{"compound": "Mo4Ti3", "space_group": "No. 139", "system": "biaxially strained by +0.8% in the (001) plane", "method": "HSEsol", "density of states N(E) averaged over approximately E_F ± 0.2 eV [states/eV per atom]": 0.734, "strain energy [meV atom⁻¹]": 2.213, "mean in-plane stress (negative in compression) [GPa]": 2.783}
{"compound": "PtTa5", "space_group": "No. 12", "method": "DFT-PBEsol", "density of states N(E) averaged over approximately E_F ± 0.2 eV [states/eV per atom]": 0.660}
{"compound": "Ta4Ge3P", "space_group": "R-3m", "method": "optPBE-vdW", "density of states N(E) averaged over approximately E_F ± 0.2 eV [states/eV per atom]": 0.398}
{"compound": "InAg2Sc3", "space_group": "No. 123", "method": "DFT-PBEsol", "density of states N(E) averaged over approximately E_F ± 0.2 eV [states/eV per atom]": 0.886, "polycrystalline shear modulus in the Voigt-Reuss-Hill approximation [GPa]": 35.39, "Young's modulus E in the Hill approximation [GPa]": 93.32, "C11 [GPa]": 113.8, "C12 [GPa]": 66.58, "C13 [GPa]": 76.56}
{"compound": "Al2Au2Sr", "space_group": "No. 129", "method": "HSE12s", "density of states N(E) averaged over approximately E_F ± 0.2 eV [states/eV per atom]": 0.379}
{"compound": "AsSb", "space_group": "No. 11", "method": "r2SCAN+D3(BJ)", "density of states N(E) averaged over approximately E_F ± 0.2 eV [states/eV per atom]": 0.158, "Fermi-surface average of v_F [10⁵ m/s]": 5.759, "ΔE relative to C2/m [meV atom⁻¹]": 76.08}
{"compound": "CrPdTe4", "space_group": "No. 10", "method": "r2SCAN+rVV10", "density of states N(E) averaged over approximately E_F ± 0.2 eV [states/eV per atom]": 0.359, "DOS spin polarization near E_F [%]": 11.51, "largest on-site spin moment [Bohr magnetons]": 3.152}
{"compound": "Ir4MnY2As3", "space_group": "No. 115", "method": "DFT-r2SCAN", "remark": "not the ground state", "density of states N(E) averaged over approximately E_F ± 0.2 eV [states/eV per atom]": 0.436, "DOS spin polarization near E_F [%]": -31.81, "largest on-site spin moment [Bohr magnetons]": 3.575}